crystal & space group & method & remark & atomic volume [Å^3/atom] \\
\hline
HfSnO4 & Cmmm, no. 65 & GGA-PBE & - & 12.7 \\
CoFe7 & Pmmm, no. 47 & GGA-PBE & doubtful & 10.8 \\